Simulation summary

compound  space group  functional  result
tetragonal As3CaNi4  #123  DFT (r2SCAN)  computed E_gap 0.00 eV
trigonal CrNpO6Sr  #163  r²SCAN shifted to the HSE06 gap  refractive index n (λ → ∞) 2.12; electronic dielectric constant 4.50; n at 589 nm 2.22; optical birefringence (λ → ∞) 0.301; refractive-index anisotropy at 589 nm 0.359; energy at which direct absorption first reaches 1 per micrometre 2.63 eV
orthorhombic V3W  #71  DFT (r2SCAN)  V–W nearest-neighbor distance 2.60 Å; nearest-neighbour V–V distance 2.63 Å
4H-BaMnO3  #194  DFT (r2SCAN)  average spin moment per Mn atom including induced moments 2.86 Bohr magnetons